We ran DFT-LDA on Cr₃Si₄As₂ [C222, orthorhombic] (fixed V₃Si₄As₂ cell) and found that its magnetization M is 0.1 Bohr magnetons per atom. When SnTiSr₂O₆ [P4/mcc, tetragonal] is calculated with MACE-MPA-0 (machine-learned potential), the energy per atom referenced to the I4/m atomic arrangement is 16.23 meV atom⁻¹.